Simulation summary

r2SCAN molecular dynamics gives the recoil ejection of F from the surface of initially bare TiN(100), then modified (added F: 16.8 per nm²) (kick along the outward normal to the F atom, which has 1 F-Ti bond to the surface and is outermost, 0.71 nm² cell at 0 K, one trajectory after a recoil of 6.123 eV) (remark: the fragment may still share charge with the slab where its flight was stopped) a rise of the F (at 7.14 fs) of 0.53 Å, a rise of the F (at 15.72 fs) of 1.06 Å, a rise of the F (at 24.42 fs) of 1.51 Å, a rise of the F (at 36.8 fs) of 2.04 Å and a rise of the F (at 50.74 fs) of 2.58 Å.